Simulation summary

We ran r2SCAN+rVV10 on an inhibitor layer of butanethiol (bound by BuSH → C4H9S* + ½ H2) on Cu (111), bare (A = 1.48 nm² per cell) (remark: this method missed its lab check on layers' densities and losses) and found that its areal density at saturation (limit: no sites left, or further molecules bound more than 1.1 eV less strongly than the first) is 6.1 molecules per nm².
When a van der Waals stack of two oppositely oriented ZrSe2 monolayers in the AbC AcB arrangement (ε_biaxial = -2%, registry given bottom first, anions in caps) is calculated with LDA (remark: not checked against measurements; rough, as the gap is nearly or fully closed; a negative gap means that bands overlap), the calculated energy band gap is -0.10 eV.
When fluorine incorporated in place of oxygen in an amorphous In-Ga-O network (In-to-Ga ratio of 3 to 1) is calculated with HSE06 (relaxed in HSE06) (remark: a learned potential made the glass; not checked against measurements; some sites trap no further electrons; some of its traps are shallow in r2SCAN, and may ionise in a larger cell), the σ of ε(+1/-1) over sites is 0.40 eV.
When XeF2/H:4H-SiC(0001), with each top-layer Si bonded to a single H (coverage 1.02 per nm², reacted: split into Xe (unbound), HF (with H from the surface, unbound) and F (on Si), 2 Xe-F bonds opened) is calculated with HSE06-D3//r2SCAN+rVV10 (remark: not checked against measurements; other products may be lower), the E_ads for reactive adsorption from the gas phase (negative if exothermic) is -6.11 eV.
We ran r2SCAN+rVV10 on a parallel-plate capacitor of wurtzite-type Ga0.67Sc0.33N(0001) with both Al(111) plates grounded (8 cation planes thick, ordered alloy with zigzag chains of the rarer cation, fcc Al strained to fit the film, single domain) (remark: this method missed its lab check; an electrode reconstructed; an interface reacted; includes any change in the interface's bonding) and found that its switching-induced shift of the electron injection barrier (P away from minus toward the electrode) is -0.28 eV, its n-type SBH difference between polarization states (away from minus toward the electrode, scaled to large film thickness) is -0.27 eV and its effective screening length of the metal–ferroelectric interface is -0.010 Å.
When loss of NH3⁺ from gaseous GaH(NH3)⁺ to leave neutral GaH is calculated with ωB97M-V//ωB97X-D3(BJ) (remark: not checked against measurements), the energy of dissociation at 0 K is 3.47 eV.
We ran r2SCAN+rVV10 on SiHCl3/Co(0001), clean surface (molecular adsorption, coverage 1.19 nm⁻²) (remark: at best metastable, as a reacted form is lower in r2SCAN+rVV10) and found that its min. nonbonded d(Cl···Co), Cl in adsorbate, Co in surface is 3.19 Å, its largest change in silicon-chlorine bond length on adsorption is 0.004 Å and its largest change in silicon-hydrogen bond length on adsorption is 0.001 Å.
We ran PBE0-D3(BJ)//ωB97X-D3(BJ) on gaseous (CF3)2CO (name: hexafluoroacetone) (remark: this method's mean absolute error is over its lab check's limit) and found that its adiabatic electron affinity is 1.50 eV.
When the point defect Al_Ti in rutile TiO2 [P42/mnm] (charge 0, spin 1/2, about C1 symmetry, nucleus: Ti with 6 O at 1.82 to 2.16 Å, 2.16 Å from the atom with the most spin) is calculated with r2SCAN on HSE06 geometries, the quadrupole coupling constant eQV_zz/h for titanium-47 is 21.7 MHz and the atomic spin population (Voronoi partitioning) is -0.017 electrons.
When a Zn atom (bonded to 4 O at 1.93 to 2.03 Å) in amorphous In-Ga-Zn oxide (In:Ga:Zn = 3:1:2) (defect-free, quenched sample 2) is calculated with LAK on r2SCAN geometries (remark: such values missed their lab check; a learned potential made the glass), the electric quadrupole interaction constant C_Q(⁶⁷Zn) is -14.3 MHz.
When the splitting of SiH3CH3* into CH3* and SiH3* on the tetragonal MoSi2(112) surface with silicon as the outermost layer is calculated with RPBE//rev-vdW-DF2 (remark: not checked against measurements), the ΔEr (each adsorbed species calculated separately) is -1.08 eV.
We ran ωB97M-V without VV10//ωB97X-D3(BJ) on gaseous Mo(cod)(CO)2 (name: dicarbonyl(1,5-cyclooctadiene)molybdenum) (remark: not checked against measurements) and found that its electronic contribution to the mean static polarizability is 24.6 Å3.